DFT results

compound & symmetry & case & theory & D(E) averaged from about 0.4 eV below to about 0.4 eV above E$_{F}$ [states/eV per atom] \\
\hline
Ni$_{3}$Mo & P6$_{3}$/mmc & neutral missing Mo atom, 24 atoms/cell & HSEsol & 0.441 \\
Ag$_{6}$Zn$_{5}$Li$_{3}$ & Amm2 & - & revTPSS & 0.285 \\
CuPdSc$_{2}$ & P4/mmm & neutral Sc-on-Cu antisite defect, 32 atoms/cell & r²SCAN+SOC & 0.737 \\
Ti2NbSn & Fm-3m & In substituting for Sn, 1 in 8 & r2SCAN & 0.749 \\
TaHfK$_{2}$O$_{6}$ & Fm-3m & Ca incorporated on the K sublattice, 1 out of 8 & PBEsol & 0.420 \\
CaNiGa4 & Pmma & neutral Ga vacancy (next to 2 Ni), 24-atom cell & PBEsol & 0.297 \\
Al$_{4}$Cu$_{2}$NiIr & Cmm2 & neutral missing Ir atom, 32 atoms/cell & r²SCAN+rVV10 & 0.291 \\
A15 W & - & substitutional Pd (12-fold site), 1 out of 32 & PBEsol & 0.493 \\